DFT results

Compound  Symmetry  Functional  Remark  Energy of mixing from Cs2PbCdBr6 and Cs2PbCdCl6 in the P4/mmm structure [meV/atom]
Cs2PbCdBr3Cl3  Pmmm, #47  r2SCAN  doubtful: the cell and its end members may not have kept one structure  -2.415